Simulation summary

CoNi3Si8 (space group Pmmm), -2% biaxial strain in the (001) plane
functional: PET-OMAD-S (machine-learned potential)
average volume per atom: 12.5 A^3/atom

GeSnO4 (space group Cmmm)
functional: MS2
average volume per atom: 10.8 A^3/atom